DFT results

Formula & Space group & Case & Functional & Remark & Result \\
\hline
monoclinic MgAuBiTe$_3$ & P2$_1$/m & (010)-oriented surface, 8.8 Å film & PBEsol & - & electron affinity 4.2 eV \\
hexagonal Ni$_2$PTe$_2$ & P6$_3$/mmc & Ni-site Fe, 1 in 12 & vdW-DF2 & - & density of states within about 0.4 eV of the Fermi energy 0.588 states/eV per atom \\
tetragonal CuNi$_5$Te$_8$ & I-4m2 & Ni-site Mg (4-fold site), 1 in 10 & r²SCAN+SOC & - & density of states within about 0.4 eV of the Fermi energy 0.613 states/eV per atom \\
orthorhombic Na$_2$PtTe$_2$ & Cmc2$_1$ & - & HSE06 & - & ΔH$_f$ -0.8 eV atom⁻¹ \\
hexagonal NpBr$_3$ & P6$_3$/m & (0001)-oriented surface, 4.4 Å film & PBEsol+SOC & - & electron affinity 4.5 eV \\
hexagonal ZrO & P-62m & Zr-site Co (3-fold site), 1 in 18 & HSE06 & - & substitution energy 5.2 eV \\
tetragonal Cd$_2$OSe & I-42d & - & HSE06 & - & volume per atom 22 Å3/atom \\
cubic ordered Sn$_{0.5}$Ge$_2$Si$_{0.5}$N$_4$ & F-43m & neutral O interstitial, 28-atom cell, from the pure elements & r²SCAN & - & ΔE$_f$ 0.6 eV \\
rhombohedral SnZnSSe & R3m & - & rev-vdW-DF2 & - & volume per atom 26 Å3/atom \\
NaLiMnI3Br & P1 & - & r²SCAN & - & calculated band gap 3.3 eV \\
monoclinic Al$_4$GaB$_7$P$_{12}$ & Cm & close pair & PBEsol & doubtful: the cell isn't fully relaxed & density of states within about 0.4 eV of the Fermi energy 0.059 states/eV per atom; pair association energy (negative favors association) -0.469 eV \\
trigonal YPtNi & P31m & Ni-site Fe (next to 6 Pt and 3 Y), 1 in 9 & PBEsol & - & unit-cell parameter a 6.807 angstrom; lattice parameter c 3.832 angstrom; mean dopant–neighbour distance over the 9 closest atoms 2.616 angstrom; per-atom volume change ΔV/V$_0$ 0.343 % \\
TaNb2Si6 & C222 & (001) surface, 6.6 Å film & MS-B86bl & - & calculated band gap 0.0 eV \\
tetragonal ZnMnAsO & P4mm & - & r²SCAN+rVV10 & doubtful & density of states within about 0.4 eV of the Fermi energy 0.326 states/eV per atom \\
rhombohedral BaBi$_2$O$_4$ & R-3m & isolated sheet, 2 layers & HSE06+D3 & - & VBM depth below vacuum 5.0 eV \\
Cu4Hg2Si2S4TeSe3 & P1 & - & HSE06 & - & ΔH$_f$ -0.4 eV atom⁻¹ \\